First-principles data

Compound; Space group; System; Method; Remark; Result
fluorite-type PtSn2; Fm-3m; +1% biaxial strain in the (111) plane; r²SCAN; -; "density of states within about 0.2 eV of the Fermi level 0.321 states/eV per atom; mean Fermi velocity 9.214 10⁵ m/s; energy relative to the unstrained cell 1.825 meV/atom; mean in-plane stress, positive in tension 1.337 GPa"
Sc2PSe; P4/mmm, #123; -; HSE06; -; "density of states within about 0.2 eV of the Fermi level 0.292 states/eV per atom; mean Fermi velocity 8.005 10⁵ m/s"
Sc3PS2; Immm, #71; -; HSE06; -; "density of states within about 0.2 eV of the Fermi level 0.334 states/eV per atom; shear modulus (Hill average) 70.69 GPa; Young's modulus (Hill average) 173.2 GPa; Poisson's ratio (Hill average) 0.225; longitudinal speed of sound in a polycrystal 7.481 km/s; transverse speed of sound in a polycrystal 4.456 km/s"
Ti2Mo2C3 (titanium molybdenum carbide); C2/m, #12; +1.5% (001) biaxial strain; LDA; -; density of states within about 0.2 eV of the Fermi level 0.407 states/eV per atom
B1 BeTe; -; -; PBEsol+D3(BJ)+SOC; -; "density of states within about 0.2 eV of the Fermi level 0.392 states/eV per atom; mean Fermi velocity 5.806 10⁵ m/s"
Ag-Cu compound Ag2Cu; I4/mcm, #140; -; SCAN; -; density of states within about 0.2 eV of the Fermi level 0.295 states/eV per atom
Pd-Au-Zn compound Pd2AuZn3; P4/mmm, #123; +0.5% (001) biaxial strain; HSE06; -; "density of states within about 0.2 eV of the Fermi level 0.213 states/eV per atom; energy relative to the unstrained cell 0.422 meV/atom; mean in-plane stress, positive in tension 0.657 GPa"
NbCoMo4; Cmm2; +2.4% biaxial strain in the (001) plane; SCAN; -; density of states within about 0.2 eV of the Fermi level 0.734 states/eV per atom
Y-Pd-Ag compound Y3PdAg2; P-3m1, #164; -; HSE06; -; density of states within about 0.2 eV of the Fermi level 0.530 states/eV per atom
L12 Au3Cu; -; [110]–[001] shear strain: +2.4%; PBEsol; doubtful: the k-mesh, or the interpolation on it, may be too coarse; "density of states within about 0.2 eV of the Fermi level 0.304 states/eV per atom; mean Fermi velocity 8.451 10⁵ m/s"
MnPt8; I4/mmm; +4.5% shear strain between [100] and [001]; HSE06; -; "density of states within about 0.2 eV of the Fermi level 0.560 states/eV per atom; spin polarisation near the Fermi level 1.88 %; largest spin moment on one atom 4.318 μB"
HfSe (hafnium selenide); P63/mmc, #194; using the TiSe cell parameters; optB86b-vdW; -; "density of states within about 0.2 eV of the Fermi level 0.361 states/eV per atom; mean Fermi velocity 4.460 10⁵ m/s"
Te2Se; Cmcm; -; PBEsol+D3; -; density of states within about 0.2 eV of the Fermi level 0.652 states/eV per atom
Nb3CrC4 (niobium chromium carbide); Pm-3m, #221; +2% (001) biaxial strain; r²SCAN; -; "density of states within about 0.2 eV of the Fermi level 0.316 states/eV per atom; spin polarisation near the Fermi level 1.68 %; largest spin moment on one atom 2.418 μB; energy relative to the unstrained cell 18.24 meV/atom; mean in-plane stress, positive in tension 12.80 GPa"
Hf5S; C2/m; -; LDA; -; density of states within about 0.2 eV of the Fermi level 1.058 states/eV per atom
Ti-Ag-In compound TiAg2In; F-43m, #216; using the ZrAg2In cell parameters; PBEsol; -; "density of states within about 0.2 eV of the Fermi level 0.699 states/eV per atom; mean Fermi velocity 2.945 10⁵ m/s; Drude plasma energy (mean over directions) 3.448 eV; resistivity times mean free path, ρλ (mean over directions) 14.29 10⁻¹⁶ Ω m²"
WMo2; Fmmm; -; vdW-DF2; -; "density of states within about 0.2 eV of the Fermi level 0.647 states/eV per atom; mean Fermi velocity 6.609 10⁵ m/s"
Ni-Cu-Al compound Ni5CuAl4; P4/mmm, #123; -; WC; -; density of states within about 0.2 eV of the Fermi level 0.458 states/eV per atom
HgAu2ZnGa; P3m1; -; PBEsol+D3(BJ); -; density of states within about 0.2 eV of the Fermi level 0.275 states/eV per atom
Ti5W3; P4/mmm; -; LDA; -; density of states within about 0.2 eV of the Fermi level 1.619 states/eV per atom
TaV2Ge6 (tantalum vanadium germanide); C222, #21; using the TaNb2Ge6 cell parameters; r²SCAN; -; density of states within about 0.2 eV of the Fermi level 0.504 states/eV per atom
WAlO4 (tungsten aluminum oxide); Cmmm, #65; -4.5% axial strain along [001] at fixed cross-section; rMS-RPBEl; -; "density of states within about 0.2 eV of the Fermi level 0.178 states/eV per atom; energy relative to the unstrained cell 33.32 meV/atom; uniaxial stress, positive in tension -24.07 GPa"
Mg-La compound Mg3La; I4/mmm, #139; -; HSE06; -; density of states within about 0.2 eV of the Fermi level 0.475 states/eV per atom
MgLaNi2Ge2 (magnesium lanthanum nickel germanide); P-3m1, #164; -; PBEsol; -; "density of states within about 0.2 eV of the Fermi level 0.646 states/eV per atom; shear modulus (Hill average) 54.81 GPa; Young's modulus (Hill average) 139.9 GPa; elastic constant C11 199.8 GPa; elastic constant C12 69.15 GPa; elastic constant C13 62.14 GPa"
LaCuZn2; R3m; -; HSE06; -; "density of states within about 0.2 eV of the Fermi level 0.639 states/eV per atom; mean Fermi velocity 4.550 10⁵ m/s"
Ta-Pd compound Ta5Pd; Cmmm, #65; -; HSE03; -; density of states within about 0.2 eV of the Fermi level 0.679 states/eV per atom
YMgLa2; Fm-3m; -; WC; -; "density of states within about 0.2 eV of the Fermi level 1.405 states/eV per atom; mean Fermi velocity 2.913 10⁵ m/s"
Ag4Pt2GaSi (silver platinum gallium silicide); P-6m2, #187; -; PBEsol; -; "density of states within about 0.2 eV of the Fermi level 0.423 states/eV per atom; shear modulus (Hill average) 29.46 GPa; Young's modulus (Hill average) 82.53 GPa; elastic constant C11 191.0 GPa; elastic constant C12 157.1 GPa; elastic constant C13 102.1 GPa"
V-Ir-Zn compound VIr2Zn; P4/mmm, #123; under an applied pressure of 4 GPa; r2SCAN+D3(BJ); -; "density of states within about 0.2 eV of the Fermi level 0.705 states/eV per atom; mean Fermi velocity 5.184 10⁵ m/s"
Ta3Mo3Ge2Si; P-62m, #189; -; PBEsol; -; "density of states within about 0.2 eV of the Fermi level 0.350 states/eV per atom; shear modulus (Hill average) 119.0 GPa; Young's modulus (Hill average) 305.8 GPa; elastic constant C11 393.1 GPa; elastic constant C12 166.5 GPa; elastic constant C13 168.2 GPa"
Nb2W2C3 (niobium tungsten carbide); Imm2, #44; -; HSE06; -; density of states within about 0.2 eV of the Fermi level 0.333 states/eV per atom
HgSn; Pm-3m; -; PBEsol; -; "density of states within about 0.2 eV of the Fermi level 0.432 states/eV per atom; mean Fermi velocity 13.05 10⁵ m/s; elastic constant C11 56.50 GPa; elastic constant C12 58.02 GPa; elastic constant C44 3.19 GPa"